compound  symmetry  case  theory  remark  result
ZnInGeAs3(310) slab  C2221  -  r2SCAN meta-GGA  on (310), next to As and Ge  energy barrier for dissociating gaseous H2 on the surface (r²SCAN) 0.553 eV; r2SCAN activation energy for dissociation of adsorbed H2 0.60 eV; r2SCAN TS energy for H2 dissociation relative to the gas-phase molecule and clean surface 0.55 eV; E_ads(dissociated H2, adjacent fragments, r2SCAN) -0.84 eV
GaAl3Sb4(102) slab  I-42m  -  r2SCAN meta-GGA  on (102), next to Al and Sb  energy barrier for dissociating gaseous H2 on the surface (r²SCAN) 0.918 eV; E_ads(dissociated H2, adjacent fragments, r2SCAN) 0.28 eV; r2SCAN TS energy for H2 dissociation relative to the gas-phase molecule and clean surface 0.92 eV
Er2Cu3In5  Cmc21  (010) surface  r2SCAN meta-GGA  on (010), next to Er and In  energy barrier for dissociating gaseous H2 on the surface (r²SCAN) 0.524 eV; r2SCAN activation energy for dissociation of adsorbed H2 0.64 eV; r2SCAN TS energy for H2 dissociation relative to the gas-phase molecule and clean surface 0.52 eV; E_ads(dissociated H2, adjacent fragments, r2SCAN) 0.01 eV
Li4Mg(0001) slab  R-3m  -  r2SCAN meta-GGA  on (0001), next to Li  energy barrier for dissociating gaseous H2 on the surface (r²SCAN) 0.189 eV; E_ads(dissociated H2, adjacent fragments, r2SCAN) -1.13 eV; r2SCAN TS energy for H2 dissociation relative to the gas-phase molecule and clean surface 0.19 eV
BaZnGe  P63/mmc  (0001) surface  r2SCAN meta-GGA  on (0001), with the saddle 0.07 eV below the gas  energy barrier for dissociating gaseous H2 on the surface (r²SCAN) 0 eV
Ag2HgGeTe3S(010) slab  Cm  -  r2SCAN meta-GGA  on (010), next to Hg and Te  energy barrier for dissociating gaseous H2 on the surface (r²SCAN) 1.085 eV; r2SCAN TS energy for H2 dissociation relative to the gas-phase molecule and clean surface 1.08 eV
AgSn2As3  Cc  (010) surface  r2SCAN meta-GGA  on (010), next to As and Sn  energy barrier for dissociating gaseous H2 on the surface (r²SCAN) 0.79 eV; r2SCAN TS energy for H2 dissociation relative to the gas-phase molecule and clean surface 0.79 eV; E_ads(dissociated H2, adjacent fragments, r2SCAN) -0.54 eV
Mg3ZrCd4(112) slab  P4/mmm  -  r2SCAN meta-GGA  on (112), with the saddle 0.39 eV below the gas  energy barrier for dissociating gaseous H2 on the surface (r²SCAN) 0 eV
Sc4O(102) slab  P2/m  -  the study of a molecule's splitting in DFT (r²SCAN, on a path from the gas that only a learned potential relaxed)  on (102)  energy barrier for dissociating gaseous H2 on the surface (r²SCAN) 0 eV
CuIn2AsTe2(001) slab  I-4m2  -  r2SCAN meta-GGA  on (001), next to Cu and Te  energy barrier for dissociating gaseous H2 on the surface (r²SCAN) 1.859 eV; E_ads(dissociated H2, adjacent fragments, r2SCAN) 1.84 eV; r2SCAN TS energy for H2 dissociation relative to the gas-phase molecule and clean surface 1.86 eV
ZrNiAl(11-21) slab  P-62m  -  r2SCAN meta-GGA  on the NiAl side of (11−21)  energy barrier for dissociating gaseous H2 on the surface (r²SCAN) 0 eV
CuIn3Sb2Te2(001) slab  P-4m2  -  r2SCAN meta-GGA  on (001), next to Cu and Te  energy barrier for dissociating gaseous H2 on the surface (r²SCAN) 1.805 eV; E_ads(dissociated H2, adjacent fragments, r2SCAN) 1.74 eV; r2SCAN TS energy for H2 dissociation relative to the gas-phase molecule and clean surface 1.80 eV